Computed values

With DFT-HSE06, we obtain for the Si self-interstitial (Si_{i}) in α-quartz SiO2 (P3_221) (charge +3, spin 1/2, about C1 symmetry, nucleus: Si with 3 O at 1.58 to 1.78 Å and 1 Si at 2.61 Å, part of the defect and with the most spin) (remark: this charge is never the stable one; the isotropic part lacks core polarization) an isotropic ²⁹Si hyperfine coupling a of -1899 MHz and an axial ²⁹Si hyperfine coupling b (A∥ = a + 2b) of -55.0 MHz.